Simulation summary

Crystal & System & Functional & Remark & Result \\
\hline
bare tetragonal SrTiO3(001), SrO-ended & ordered monolayer of the alcohol C18H38O (R-OH → RO* + H*, R = octadecyl, H* on a surface anion), molecules packed at 3.3 per nm², 1 to a cell & BEEF-vdW on rev-vdW-DF2 geometries & this kind of calculation missed its lab check; such changes were mostly too negative & work function shift relative to the uncoated surface, from the vacuum potential step in the absence of band bending 1.26 eV \\
uncoated wurtzite-phase ZnO (10-10) & ordered monolayer of the carboxylic acid C11H5F17O2 (R-COOH → RCOO* + H*, R = 1H,1H,2H,2H-perfluorodecyl, H* on a surface anion), molecules packed at 2.98 per nm², 1 to a cell & rev-vdW-DF2 & this kind of calculation missed its lab check; such changes were mostly too negative & work function shift relative to the uncoated surface, from the vacuum potential step in the absence of band bending 0.42 eV \\
bare Ta(110) substrate & ordered monolayer of C6H6O (R-OH → RO* + ½ H2, R = phenyl), molecules packed at 4.35 per nm², 2 to a cell & r2SCAN+rVV10 on rev-vdW-DF2 geometries & this kind of calculation missed its lab check; such changes were mostly too negative; a ring has leant over, and binds through its carbons & overlayer-induced change in work function ΔW -2.07 eV \\
clean rutile GeO2(110) & ordered monolayer of the amine C6H7N (R-NH2 → RNH2*, R = phenyl), molecules packed at 2.8 per nm², 1 to a cell & optB88-vdW on rev-vdW-DF2 geometries & this kind of calculation missed its lab check; sensitive to the slab's thickness; such changes were mostly too negative & work function shift relative to the uncoated surface, from the vacuum potential step in the absence of band bending -2.33 eV \\
bare RuO2(110) surface & ordered monolayer of the carboxylic acid C5H10O2 (R-COOH → RCOO* + H*, R = butyl, H* on a surface anion), molecules packed at 3.4 per nm², 2 to a cell & rev-vdW-DF2 & this kind of calculation missed its lab check; r2SCAN+rVV10's magnetism here may be an artefact; such changes were mostly too negative; without spin, though the layer may be magnetic & overlayer-induced change in work function ΔW -0.78 eV \\
bare WC(0001), ending in W & ordered monolayer of the phosphonic acid C10H6F17O3P (R-PO(OH)2 → RPO3H* + ½ H2, R = 1H,1H,2H,2H-perfluorodecyl), molecules packed at 2.73 per nm², 1 to a cell & r2SCAN+rVV10 on rev-vdW-DF2 geometries & this kind of calculation missed its lab check; such changes were mostly too negative & overlayer-induced change in work function ΔW -0.78 eV \\
bare Rh(111) substrate & ordered monolayer of the phosphonic acid C11H25O4P (R-PO(OH)2 → RPO3H* + ½ H2, R = 11-hydroxyundecyl), molecules packed at 3.22 per nm², 1 to a cell & BEEF-vdW on rev-vdW-DF2 geometries & this kind of calculation missed its lab check; such changes were mostly too negative & overlayer-induced change in work function ΔW -0.79 eV \\
hydroxylated m-HfO2 (001) facet with 7.6 bridging OH groups per nm² & ordered monolayer of the silanetriol C12H28O3Si (O-H* + R-Si(OH)3 → O-Si(OH)2R* + H2O, R = dodecyl), molecules packed at 3.79 per nm², 1 to a cell & r2SCAN+rVV10 on rev-vdW-DF2 geometries & this kind of calculation missed its lab check; such changes were mostly too negative; the silanes aren't cross-linked & work function shift relative to the uncoated surface, from the vacuum potential step in the absence of band bending -0.48 eV \\
bare Au(111) substrate & ordered monolayer of the carboxylic acid C7HF5O2 (R-COOH → RCOO* + ½ H2, R = pentafluorophenyl), molecules packed at 2.75 per nm², 1 to a cell & rev-vdW-DF2 & this kind of calculation missed its lab check; such changes were mostly too negative; without the herringbone reconstruction & overlayer-induced change in work function ΔW 0.55 eV \\
bare CoSi2(111), ending in a Si-Co-Si trilayer & ordered monolayer of the phosphonic acid C8H19O3P (R-PO(OH)2 → RPO3H* + ½ H2, R = octyl), molecules packed at 4.1 per nm², 2 to a cell & BEEF-vdW on rev-vdW-DF2 geometries & this kind of calculation missed its lab check; such changes were mostly too negative; a packing that reacted further is lower, so the layer may not last; a proton has passed between the heads, so the equation gives their average form; includes a rearrangement of the surface & overlayer-induced change in work function ΔW -2.78 eV \\
bare NiAl(110) surface & ordered monolayer of the phosphonic acid C11H25O4P (R-PO(OH)2 → RPO3H* + ½ H2, R = 11-hydroxyundecyl), molecules packed at 4.33 per nm², 1 to a cell & r2SCAN+rVV10 on rev-vdW-DF2 geometries & this kind of calculation missed its lab check; such changes were mostly too negative & overlayer-induced change in work function ΔW -1.94 eV \\
bare Pt(111) substrate & ordered monolayer of the phosphonic acid C12H27O3P (R-PO(OH)2 → RPO3* + H2, R = dodecyl), molecules packed at 3.75 per nm², 1 to a cell & rev-vdW-DF2 & this kind of calculation missed its lab check; such changes were mostly too negative & overlayer-induced change in work function ΔW -1.43 eV \\
bare Ir(111) & ordered monolayer of the alcohol C10H5F17O (R-OH → RO* + ½ H2, R = 1H,1H,2H,2H-perfluorodecyl), 2.24 molecules per nm², 1 per cell & optB88-vdW on rev-vdW-DF2 geometries & this kind of calculation missed its lab check; such changes were mostly too negative; noisy by about 0.05 eV & overlayer-induced change in work function ΔW 0.14 eV \\
bare GaN(10-10) surface & ordered monolayer of the phosphonic acid C12H27O3P (R-PO(OH)2 → RPO3H* + H*, R = dodecyl, H* on a surface anion), molecules packed at 3.04 per nm², 1 to a cell & r2SCAN+rVV10 on rev-vdW-DF2 geometries & this kind of calculation missed its lab check; such changes were mostly too negative; protons moved, so the layer isn't quite the equation's product & work function shift relative to the uncoated surface, from the vacuum potential step in the absence of band bending 0.60 eV \\
4H-SiC(0001):OH, with a 1:1 ratio of OH to top-layer Si atoms & ordered monolayer of the aminosilane C15H36N2Si (O-H* + R-SiMe2(NMe2) → O-SiMe2R* + HNMe2, R = 11-aminoundecyl), molecules packed at 2.04 per nm², 1 to a cell & BEEF-vdW on rev-vdW-DF2 geometries & this kind of calculation missed its lab check; on the hexagonally stacked one of this polytype's two terraces; such changes were mostly too negative; the uncoated slab has two close forms, which differ in work function & work function shift relative to the uncoated surface, from the vacuum potential step in the absence of band bending -0.20 eV \\
bare Ni(111) substrate & ordered monolayer of the phosphonic acid C6H7O3P (R-PO(OH)2 → RPO3H* + ½ H2, R = phenyl), molecules packed at 4.81 per nm², 2 to a cell & rev-vdW-DF2 & this kind of calculation missed its lab check; such changes were mostly too negative & overlayer-induced change in work function ΔW -1.59 eV \\
bare Nb(110) & ordered monolayer of the amine C8H19N (R-NH2 → RNH2*, R = octyl), 4.34 molecules per nm², 1 per cell & rev-vdW-DF2 & this kind of calculation missed its lab check; such changes were mostly too negative & overlayer-induced change in work function ΔW -2.58 eV \\
bare Re(0001) substrate & ordered monolayer of the carboxylic acid C7H6O2 (R-COOH → RCOO* + ½ H2, R = phenyl), molecules packed at 3.81 per nm², 2 to a cell & rev-vdW-DF2 & this kind of calculation missed its lab check; such changes were mostly too negative; a ring has leant over, and binds through its carbons & overlayer-induced change in work function ΔW -1.51 eV \\
TiO2 (anatase, (101) surface, no adsorbates) & ordered monolayer of the sulfonic acid C10H5F17O3S (R-SO3H → RSO3* + H*, R = 1H,1H,2H,2H-perfluorodecyl, H* on a surface anion), molecules packed at 2.07 per nm², 2 to a cell & r2SCAN+rVV10 on rev-vdW-DF2 geometries & this kind of calculation missed its lab check; such changes were mostly too negative & work function shift relative to the uncoated surface, from the vacuum potential step in the absence of band bending 0.22 eV \\
bare Ru(0001) substrate & ordered monolayer of the thiol C18H38S (R-SH → RS* + ½ H2, R = octadecyl), molecules packed at 4.54 per nm², 2 to a cell & BEEF-vdW on rev-vdW-DF2 geometries & this kind of calculation missed its lab check; such changes were mostly too negative & overlayer-induced change in work function ΔW -1.76 eV \\
bare ZrN(100) surface & ordered monolayer of the carboxylic acid C19H38O2 (R-COOH → RCOO* + ½ H2, R = octadecyl), molecules packed at 3.82 per nm², 2 to a cell & rev-vdW-DF2 & this kind of calculation missed its lab check; such changes were mostly too negative & overlayer-induced change in work function ΔW 0.14 eV \\
unpassivated (010) face of β-Ga2O3 & ordered monolayer of the amine C18H39N (R-NH2 → RNH2*, R = octadecyl), molecules packed at 2.91 per nm², 2 to a cell & optB88-vdW on rev-vdW-DF2 geometries & this kind of calculation missed its lab check; such changes were mostly too negative; includes a rearrangement of the surface & work function shift relative to the uncoated surface, from the vacuum potential step in the absence of band bending -1.78 eV \\
bare AlN(10-10) & ordered monolayer of the amine C18H39N (R-NH2 → RNH2*, R = octadecyl), 3.24 molecules per nm², 1 per cell & rev-vdW-DF2 & this kind of calculation missed its lab check; such changes were mostly too negative; protons moved, so the layer isn't quite the equation's product & work function shift relative to the uncoated surface, from the vacuum potential step in the absence of band bending -0.41 eV \\
bare Cu(110) substrate & ordered monolayer of the amine C8H19N (R-NH2 → RNH2*, R = octyl), molecules packed at 4.46 per nm², 2 to a cell & optB88-vdW on rev-vdW-DF2 geometries & this kind of calculation missed its lab check; such changes were mostly too negative; noisy by about 0.05 eV; a thicker slab binds a little more weakly & overlayer-induced change in work function ΔW -2.52 eV \\